With DFT (PBEsol), we obtain for L10 CoPd a lowest Γ-point phonon frequency excluding acoustic modes (imaginary reported as negative) of 170.5 cm^-1.

With HSE06 hybrid DFT, we obtain for Rb4BeAsP in R3m a density of 2.880 g/cc, a mean nearest-neighbour distance of 2.860 Å, an a of 5.892 Å, a c lattice constant of 26.28 Å and a first-shell ⟨d⟩ at the Rb site of 3.949 Å.

Calculations on FeCoB2 in Amm2 with DFT (PBEsol) yield a magnetic moment of 0.2 μ_B/atom.

With SevenNet-l3i5 (machine-learned potential), we obtain for Sc2FeAl4Ga2 in I4/mmm (same cell size and shape as Sc2FeAl4Si2) an elastic stiffness coefficient c44 of 13.71 GPa, a Poisson's ratio (Voigt–Reuss–Hill average) of 0.387, a polycrystalline P-wave velocity of 5.920 km/s, a speed of sound (shear waves, polycrystal) of 2.543 km/s and a θ_D from elastic constants of 334.6 K.